Calculated properties

Within r²SCAN+rVV10, Ti(OiPr)4 adsorbed on TiN(111), with a full layer of O in the places of the next N (intact molecule, surface coverage 0.68 nm^-2) (remark: an idealized termination; a bond of the surface opens) is found to have a shortest adsorbate–surface O–Ti distance of 2.13 Å, a largest Δd(Ti-O) on adsorption of 0.072 Å, a largest Δd(C-O) on adsorption of 0.049 Å and a largest Δd(C-H) on adsorption of -0.013 Å.